Simulation summary

r²SCAN predicts that Zn9Co2La3 in Immm has an average Bader charge of La of 1.36 e, an average Bader charge of Co of -0.27 e and an average Bader charge of Zn of -0.39 e.
r²SCAN gives calcium tellurate (CaTeO4) in Pbcn an average Bader charge of Ca of 1.67 e, an average Bader charge of Te of 3.40 e and an average Bader charge of O of -1.27 e.
r²SCAN gives CaMn6As4 in P-6m2 an average Bader charge of Ca of 1.39 e, an average Bader charge of Mn of 0.69 e and an average Bader charge of As of -1.38 e.
r²SCAN predicts that PdNiY2 in P21/m has an average Bader charge of Y of 1.56 e, an average Bader charge of Ni of -1.53 e and an average Bader charge of Pd of -1.60 e.
r²SCAN predicts that CuCa3Si3 in C2/m has an average Bader charge of Ca of 1.35 e, an average Bader charge of Cu of -0.44 e and an average Bader charge of Si of -1.20 e.
r²SCAN gives Al2Co3Ti in Cmmm an average Bader charge of Ti of 1.37 e, an average Bader charge of Co of -1.67 e and an average Bader charge of Al of 1.82 e.
r2SCAN+U+rVV10 gives V3OF11 in P21 an average Bader charge of V of 2.46 e, an average Bader charge of O of -0.78 e and an average Bader charge of F of -0.60 e.
r²SCAN gives AgCuHf in P4/nmm an average Bader charge of Hf of 1.45 e, an average Bader charge of Cu of -0.73 e and an average Bader charge of Ag of -0.73 e.
r²SCAN predicts that Zn3Cu2NiSc3 in P-62m has an average Bader charge of Sc of 1.55 e, an average Bader charge of Ni of -0.92 e, an average Bader charge of Cu of -1.27 e and an average Bader charge of Zn of -0.40 e.
r²SCAN predicts that CuCo3Sc2 in R-3m has an average Bader charge of Sc of 1.48 e, an average Bader charge of Co of -0.73 e and an average Bader charge of Cu of -0.77 e.
r²SCAN gives NbLaSrBaO6 in P222 an average Bader charge of Ba of 1.58 e, an average Bader charge of Sr of 1.64 e, an average Bader charge of La of 2.09 e, an average Bader charge of Nb of 2.87 e and an average Bader charge of O of -1.36 e.
r2SCAN+rVV10 gives C20H16Cu2N4O21V8 in P-1 an average Bader charge of N of -1.31 e, an average Bader charge of H of 0.12 e, an average Bader charge of Cu of 1.22 e, an average Bader charge of V of 2.24 e, an average Bader charge of C of 0.21 e and an average Bader charge of O of -1.01 e.
r²SCAN predicts that EuRu2GeAs in I4mm has an average Bader charge of Eu of 1.41 e, an average Bader charge of Ru of -0.43 e, an average Bader charge of Ge of -0.10 e and an average Bader charge of As of -0.46 e.
r2SCAN+rVV10 gives AuAgO2 in C2/m an average Bader charge of Ag of 0.68 e, an average Bader charge of Au of 1.10 e and an average Bader charge of O of -0.89 e.
r²SCAN predicts that SnPd2BaAs in P4/nmm has an average Bader charge of Ba of 1.28 e, an average Bader charge of Pd of -0.53 e, an average Bader charge of Sn of 0.20 e and an average Bader charge of As of -0.43 e.
r2SCAN+rVV10 gives PdCs3Br5 in P4/mbm an average Bader charge of Cs of 0.84 e, an average Bader charge of Pd of 0.44 e and an average Bader charge of Br of -0.60 e.
r²SCAN gives ZnNi3Y2 in Fmmm an average Bader charge of Y of 1.69 e, an average Bader charge of Ni of -0.94 e and an average Bader charge of Zn of -0.56 e.
r²SCAN predicts that ZrMg14Y in P-6m2 has an average Bader charge of Zr of -5.83 e.
r2SCAN+rVV10 predicts that TiMn2Tl2Te6 in C2/m has an average Bader charge of Tl of 0.46 e, an average Bader charge of Mn of 0.95 e, an average Bader charge of Ti of 1.53 e and an average Bader charge of Te of -0.73 e.
r2SCAN+U predicts that MnCu3Li3O8 in R-3m has an average Bader charge of Li of 0.91 e, an average Bader charge of Cu of 1.41 e, an average Bader charge of Mn of 1.98 e and an average Bader charge of O of -1.11 e.
r²SCAN predicts that PtHgO2 in R-3m has an average Bader charge of Hg of 0.15 e, an average Bader charge of Pt of 1.52 e and an average Bader charge of O of -0.83 e.
r²SCAN predicts that Mg2Rh5SnP2 in P4/mbm has an average Bader charge of Mg of 1.66 e, an average Bader charge of Rh of -0.64 e, an average Bader charge of Sn of 0.48 e and an average Bader charge of P of -0.30 e.
r²SCAN predicts that SnCdCs2O4 in I-4 has an average Bader charge of Cs of 0.84 e, an average Bader charge of Cd of 1.24 e, an average Bader charge of Sn of 2.32 e and an average Bader charge of O of -1.31 e.
r²SCAN predicts that NiPd3Cu4 in Immm has an average Bader charge of Ni of 0.13 e, an average Bader charge of Pd of -0.24 e and an average Bader charge of Cu of 0.15 e.